Simulation summary

Co4RhV (F-43m) / PBEsol (remark: doubtful) / lowest optical phonon frequency at Γ (imaginary shown as negative): 85.40 cm⁻¹